DFT results

BiSc6InN8 (space group C2/m); HSEsol; calculated energy gap 0.00 eV
CdZnGe4O10 (space group Amm2), -0.8% equibiaxial strain in (001); DFT (PBEsol); elastic strain energy 0.928 meV per atom; average in-plane stress (tensile positive) -1.496 GPa
Cu3Co5 (space group Pmm2); DFT (PBE); magnetic moment 1.00 μB/atom
AgMnTlO3 (space group Pnma); PBE+U; formation energy from the elements -1.12 eV per atom